HISS gives BaPt₂Zn₂ (space group #139) ([100], [001] shear strain component = +3.38%) a computed energy band gap of 0.00 eV.
GGA-PBEsol gives barium hexafluorotitanate (space group #166) an average high-frequency dielectric constant of 2.695, a directionally averaged long-wavelength refractive index of 1.642 and an extraordinary minus ordinary refractive index of 0.049.
GGA-PBEsol predicts that BaCdSn (space group P63mc) has a computed energy band gap of 0.00 eV.
GGA-PBEsol predicts that W₂AgRh (space group #25) has a computed energy band gap of 0.00 eV.
optPBE-vdW predicts that Sr₂Rh (space group #225) has a wavenumber of the lowest-lying optical phonon at the Brillouin zone centre (negative if imaginary) of 101.9 cm⁻¹.
r2SCAN+D4 predicts that CaAl2As2 (space group R-3m) has a computed minimum vertical band gap of 1.487 eV.
MACE-MPA-0+D3(BJ) (machine-learned potential) gives RbK₃Zn₂Se₄ (space group #8) a formation enthalpy of -1.07 eV/atom.
rVV10 gives TaNb3Se2 (space group P4mm) (remark: without LO-TO splitting) a highest-frequency Γ mode without LO–TO splitting of 242 cm⁻¹.
LAK predicts that Ta3CN2 (space group Amm2) has a computed energy band gap of 0.00 eV.
HSE06 gives Sc3Y2GaN6 (space group P3m1) (on the lattice of Sc3In2GaN6) a computed minimum vertical band gap of 3.583 eV.
SevenNet-0 (machine-learned potential) predicts that V₂CGa (space group #166) has a wavenumber of the lowest-lying optical phonon at the Brillouin zone centre (negative if imaginary) of 105.0 cm⁻¹.
r²SCAN predicts that SrLuZn2Si2 (space group P-3m1) has a volume of 21.0 Å3/atom.
r2SCAN+rVV10 predicts that Ti₄CuAl₃ (space group #123) has a density of states within about 0.2 eV of the Fermi energy of 0.741 states/eV per atom.
r²SCAN predicts that Hf₂Pd₂LiAg (space group #38) has a volume of 17.2 Å3/atom.
N12 predicts that Bi₃InS₆ (space group #160) ((0001) biaxial strain, ε = +1.5%) has a computed minimum vertical band gap of 0.942 eV.
GGA-PBEsol gives Mg₂ZnSTe₂ (space group #44) a Hill-averaged shear modulus GH of 15.25 GPa, a VRH Young's modulus of 41.24 GPa, a Poisson's ratio from the Hill-averaged bulk and shear moduli of 0.352, a longitudinal acoustic velocity (polycrystalline average) of 4.088 km s⁻¹ and a polycrystalline transverse sound velocity of 1.954 km s⁻¹.
r²SCAN gives TiIr (space group Cmmm) (-1.5% biaxial strain in the (001) plane) a cell length a of 5.848 Å, a b-axis length of 6.740 Å, a c lattice constant of 2.953 Å, a crystal density of 13.70 g/cm^3, an average nearest-neighbour interatomic distance of 2.641 Å and a shortest center-to-vertex distance in the Ir coordination polyhedron of 2.641 Å.
SCAN+rVV10 predicts that BaCuTe2 (space group I-4m2) has a volume of 29.5 Å3/atom.
GGA-PBEsol predicts that CdAl2GeN4 (space group I-42m) (remark: doubtful) has a reciprocal of the direction-averaged inverse hole effective mass of 2.142 m_e.
optB88-vdW gives LuNi₄Ga (space group #216) a density of states within about 0.2 eV of the Fermi energy of 0.745 states/eV per atom.
HISS+SOC predicts that AlTaPt₂ (space group #25) (keeping the MgTaPt₂ lattice) has a computed energy band gap of 0.00 eV.
LDA predicts that Ba₂YAlO₅ (space group #74) (remark: doubtful: it includes the strain energy of another functional's geometry) has a formation enthalpy of -3.44 eV/atom.
r2SCAN+D3(BJ)-ATM gives Sr₆Al₄As₅P₃ (space group #1) a reciprocal of the direction-averaged inverse hole effective mass of 0.361 m_e.
GGA-PBEsol gives ZnGa4P4S (space group R3m) a wavenumber of the lowest-lying optical phonon at the Brillouin zone centre (negative if imaginary) of 54.60 cm⁻¹, an average high-frequency dielectric constant of 9.695 and a directionally averaged long-wavelength refractive index of 3.114.